DFT results

- La3AsPSe [C2/c]: SevenNet-0 (machine-learned potential) Voigt–Reuss–Hill shear modulus 28.06 GPa, Hill-averaged Young's modulus 73.85 GPa, maximum phonon frequency at Γ (simulation cell) 232.3 cm⁻¹, mixing energy relative to La3As2Se and La3P2Se in the Immm structure 0.604 meV atom⁻¹, polycrystalline Poisson's ratio ν (Hill average) 0.316, speed of sound (longitudinal, polycrystalline) 4.236 km/s
- TlGa2Al3As6 (thallium gallium aluminum arsenide) [P3m1]: PET-OMat-S (machine-learned potential) Voigt–Reuss–Hill shear modulus 31.45 GPa, Hill-averaged Young's modulus 80.13 GPa, C11 105.7 GPa, C12 39.24 GPa, C13 29.28 GPa, C33 124.4 GPa
- intermetallic Ba4Zn3CdSn4 [Imm2]: MACE-MPA-0 (machine-learned potential) Voigt–Reuss–Hill shear modulus 20.07 GPa, Hill-averaged Young's modulus 49.76 GPa, maximum phonon frequency at Γ (simulation cell) 166.2 cm⁻¹, polycrystalline Poisson's ratio ν (Hill average) 0.240, speed of sound (longitudinal, polycrystalline) 3.237 km/s, S-wave velocity of the polycrystalline material 1.894 km/s
- Ga5AlSb4As2 [P3m1]: MACE-MPA-0 (machine-learned potential) Voigt–Reuss–Hill shear modulus 15.91 GPa, Hill-averaged Young's modulus 42.42 GPa, C11 72.64 GPa, C12 28.71 GPa, C13 26.41 GPa, C33 72.88 GPa
- MgAuIn [F-43m]: PET-OMAD-S (machine-learned potential) Voigt–Reuss–Hill shear modulus 21.65 GPa, Hill-averaged Young's modulus 58.57 GPa, C11 93.65 GPa, C12 52.46 GPa, C44 22.39 GPa, polycrystalline Poisson's ratio ν (Hill average) 0.352
- InAu2Bi [Pm]: MACE-MPA-0 (machine-learned potential) (remark: doubtful: it relaxed to a cell whose proportions differ from the given one's by over 8%) Voigt–Reuss–Hill shear modulus 9.25 GPa, Hill-averaged Young's modulus 26.47 GPa, polycrystalline Poisson's ratio ν (Hill average) 0.431, speed of sound (longitudinal, polycrystalline) 2.461 km/s, S-wave velocity of the polycrystalline material 0.856 km/s, θ_D^el 101.0 K
- Ga2STe2 [Imm2]: PBEsol Voigt–Reuss–Hill shear modulus 18.19 GPa, Hill-averaged Young's modulus 44.50 GPa, polycrystalline Poisson's ratio ν (Hill average) 0.223, speed of sound (longitudinal, polycrystalline) 3.171 km/s, S-wave velocity of the polycrystalline material 1.892 km/s
- GaInS2 (gallium indium sulfide) [R3m]: PET-OMAD-S (machine-learned potential) Voigt–Reuss–Hill shear modulus 24.09 GPa, Hill-averaged Young's modulus 62.12 GPa, C11 84.64 GPa, C12 39.50 GPa, C13 25.62 GPa, C33 91.41 GPa
- Fe3Pt6Mn2Ni [C2/m]: MACE-MPA-0 (machine-learned potential) (remark: not the ground state) Voigt–Reuss–Hill shear modulus 74.86 GPa, Hill-averaged Young's modulus 198.6 GPa, maximum phonon frequency at Γ (simulation cell) 233.9 cm⁻¹, mixing energy relative to FePt2Ni and FePt2Mn in the Cmmm structure -17.17 meV atom⁻¹, polycrystalline Poisson's ratio ν (Hill average) 0.327, speed of sound (longitudinal, polycrystalline) 4.456 km/s
- CsInBr3 (cesium indium bromide) [Imm2]: PBEsol Voigt–Reuss–Hill shear modulus 2.91 GPa, Hill-averaged Young's modulus 7.59 GPa, polycrystalline Poisson's ratio ν (Hill average) 0.303, speed of sound (longitudinal, polycrystalline) 1.660 km/s, S-wave velocity of the polycrystalline material 0.882 km/s
- InGa2AlSb4 (indium gallium aluminum antimonide) [Amm2]: PBEsol Voigt–Reuss–Hill shear modulus 26.65 GPa, Hill-averaged Young's modulus 67.69 GPa, polycrystalline Poisson's ratio ν (Hill average) 0.270, Vickers hardness predicted by an empirical model 4.024 GPa, speed of sound (longitudinal, polycrystalline) 4.000 km/s, S-wave velocity of the polycrystalline material 2.245 km/s
- Ti2N2O [I4/mmm]: r²SCAN Voigt–Reuss–Hill shear modulus 46.53 GPa, Hill-averaged Young's modulus 128.6 GPa, C11 223.2 GPa, C12 188.9 GPa, C13 136.9 GPa
- Cu3PtCd8 [Pm-3m]: PET-OMAD-S (machine-learned potential) Voigt–Reuss–Hill shear modulus 15.18 GPa, Hill-averaged Young's modulus 42.69 GPa, maximum phonon frequency at Γ (simulation cell) 177.2 cm⁻¹, mixing energy relative to PtCd2 and CuCd2 in the Fm-3m structure 5.155 meV atom⁻¹, polycrystalline Poisson's ratio ν (Hill average) 0.406, speed of sound (longitudinal, polycrystalline) 3.278 km/s
- intermetallic WMoNi2 [Pm]: MACE-MPA-0 (machine-learned potential) Voigt–Reuss–Hill shear modulus 67.85 GPa, Hill-averaged Young's modulus 186.2 GPa, polycrystalline Poisson's ratio ν (Hill average) 0.372, speed of sound (longitudinal, polycrystalline) 5.162 km/s, S-wave velocity of the polycrystalline material 2.328 km/s, θ_D^el 331.0 K
- SrN3Cl [P21/m]: SevenNet-0 (machine-learned potential) Voigt–Reuss–Hill shear modulus 19.42 GPa, Hill-averaged Young's modulus 48.77 GPa, maximum phonon frequency at Γ (simulation cell) 2204 cm⁻¹, polycrystalline Poisson's ratio ν (Hill average) 0.256, speed of sound (longitudinal, polycrystalline) 4.404 km/s, S-wave velocity of the polycrystalline material 2.523 km/s
- Rb2TaCl6 [Fm-3m]: MACE-MPA-0 (machine-learned potential) Voigt–Reuss–Hill shear modulus 7.39 GPa, Hill-averaged Young's modulus 18.73 GPa, C11 21.09 GPa, C12 9.57 GPa, C44 8.73 GPa, polycrystalline Poisson's ratio ν (Hill average) 0.267
- K2PbZrTe4 (potassium lead zirconium telluride) [P2/m]: PBEsol Voigt–Reuss–Hill shear modulus 17.33 GPa, Hill-averaged Young's modulus 43.38 GPa, polycrystalline Poisson's ratio ν (Hill average) 0.252, speed of sound (longitudinal, polycrystalline) 3.112 km/s, S-wave velocity of the polycrystalline material 1.793 km/s
- BeOsPb [I4mm]: MACE-MPA-0 (machine-learned potential) Voigt–Reuss–Hill shear modulus 51.02 GPa, Hill-averaged Young's modulus 132.2 GPa, C11 229.2 GPa, C12 97.17 GPa, C13 48.94 GPa, C33 156.5 GPa
- SbP5 [Cm]: PET-MAD-S 1.6+D3(BJ) (machine-learned potential) Voigt–Reuss–Hill shear modulus 21.68 GPa, Hill-averaged Young's modulus 51.53 GPa, polycrystalline Poisson's ratio ν (Hill average) 0.189
- Th2P2Se [P-3m1]: LDA+SOC Voigt–Reuss–Hill shear modulus 28.04 GPa, Hill-averaged Young's modulus 76.49 GPa, C11 131.7 GPa, C12 78.43 GPa, C13 84.27 GPa, C33 97.55 GPa
- Ag2HgSiSeTe3 [Cm]: PBEsol Voigt–Reuss–Hill shear modulus 13.06 GPa, Hill-averaged Young's modulus 35.49 GPa, polycrystalline Poisson's ratio ν (Hill average) 0.359, speed of sound (longitudinal, polycrystalline) 3.023 km/s, S-wave velocity of the polycrystalline material 1.419 km/s, θ_D^el 154.8 K
- CdZn6Te7 [R3m]: r²SCAN Voigt–Reuss–Hill shear modulus 22.82 GPa, Hill-averaged Young's modulus 59.07 GPa, C11 82.68 GPa, C12 32.00 GPa, C13 27.61 GPa
- Sb2Ga2S5Se [C2]: SevenNet-l3i5 (machine-learned potential) Voigt–Reuss–Hill shear modulus 8.24 GPa, Hill-averaged Young's modulus 20.63 GPa, polycrystalline Poisson's ratio ν (Hill average) 0.252, speed of sound (longitudinal, polycrystalline) 2.542 km/s, S-wave velocity of the polycrystalline material 1.464 km/s, θ_D^el 161.6 K
- Mo4ZnInC2 (molybdenum zinc indium carbide) [P-6m2]: PET-MAD-S 1.6 (machine-learned potential) Voigt–Reuss–Hill shear modulus 81.89 GPa, Hill-averaged Young's modulus 211.7 GPa, C11 275.9 GPa, C12 123.1 GPa, C13 115.5 GPa, C33 271.2 GPa